amorphous Si3N4 with 4.3 NH2 and 4.3 NH per nm², reaction [C4H10O3Si]H* + HfCp(NMe2)3 → [C4H10O3Si]Hf(C5H5)(NMe2)2* + HNMe2 (HfCp(NMe2)3 = (cyclopentadienyl)tris(dimethylamido)hafnium) at a full inhibitor layer of butyltrihydroxysilane (bound by Si(nBu)(OH)3 + NH2* → SiC4H11O3* + NH3; 3.4 per nm²), less one molecule per cell,, 1.16 nm² cell, gas at 10 Pa by transition-state theory on optB88-vdW//r²SCAN+rVV10 (remark: not checked against measurements; its edge-sharing tetrahedra may be unusually reactive; one patch of a glass that a learned potential made; the reference layer relaxed to a lower form; the slab has a lower form; with estimated vibrations) => Arrhenius activation energy for reaction from the adsorbed state (250 °C) 0.09 eV, decadic logarithm of the rate coefficient in s⁻¹ for reaction out of the adsorbed state at 250 °C 10.3, lg(k_rev/s⁻¹), T = 250 °C 8.2, base-10 logarithm of the reactive sticking coefficient, 250 °C 0.0
methylated amorphous SiO2 (a model of SiOCH), with 2.8 Si-CH3 and 1.4 OH per nm², reaction O-H* + Ru(EtCp)2 → O-Ru(EtCp)* + EtCpH (Ru(EtCp)2 = bis(ethylcyclopentadienyl)ruthenium) at a full inhibitor layer of (dimethylamino)dimethyl(3,3,3-trifluoropropyl)silane (bound by SiMe2(C2H4CF3)(NMe2) + H* → SiC5H10F3* + C2H7N; 0.7 per nm²), 1.45 nm² cell, gas at 10 Pa by transition-state theory on ωB97M-V//r²SCAN+rVV10 (remark: not checked against measurements; an unconfirmed saddle; includes a rearrangement of the surface; one patch of a glass that a learned potential made; the slab may have a lower form; with estimated vibrations) => Arrhenius activation energy for reaction from the adsorbed state (250 °C) 2.77 eV, decadic logarithm of the rate coefficient in s⁻¹ for reaction out of the adsorbed state at 250 °C -13.5, lg(k_rev/s⁻¹), T = 250 °C 5.9, base-10 logarithm of the reactive sticking coefficient, 250 °C -25.0
bare W(110), reaction Hf(MeCp)2Me(OMe) → C14H19HfO* + H* (by C-H scission; Hf(MeCp)2Me(OMe) = methoxo(methyl)bis(methylcyclopentadienyl)hafnium) at a full inhibitor layer of trimethoxy(propyl)silane (bound by Si(nPr)(OMe)3 → SiC5H13O2* + CH2O* + ½ H2; 2.0 per nm²), 1.48 nm² cell, gas at 10 Pa by transition-state theory on rev-vdW-DF2//r²SCAN+rVV10 (remark: not checked against measurements; the reference layer relaxed to a lower form; with estimated vibrations) => Arrhenius activation energy for reaction from the adsorbed state (250 °C) 1.78 eV, decadic logarithm of the rate coefficient in s⁻¹ for reaction out of the adsorbed state at 250 °C -6.5, base-10 logarithm of the reactive sticking coefficient, 250 °C -16.6
a-Al₂O₃ with a surface OH coverage of 7.2 per nm², reaction OH* + AcOH → OAc* + H2O (AcOH = acetic acid), 1.11 nm² supercell, gas pressure 10 Pa by transition-state theory on rev-vdW-DF2//r²SCAN+rVV10 (remark: this method missed its lab check on sticking probabilities; includes a surface proton's move; one patch of a glass that a learned potential made; the slab has a lower form; with estimated vibrations) => Arrhenius activation energy for reaction from the adsorbed state (250 °C) 0.58 eV, decadic logarithm of the rate coefficient in s⁻¹ for reaction out of the adsorbed state at 250 °C 7.9